Simulation summary

Task: estimate the HISS result for interstitial O near the interface of SiO2 on Si0.5Ge0.5(001) strained to Si (0.3 Å into the amorphous SiO2 from interface 1, bonded to 2 Si at charge 0, bonded to 2 Si at charge -2) (remark: one site in one model; a metastable level in HSE06; its rebonding leaves an atom further out short of a bond; the same calculation in HSE06 missed its lab check).
Answer: energy of the -1/-2 transition level relative to the valence-band edge of Si0.5Ge0.5 0.97 eV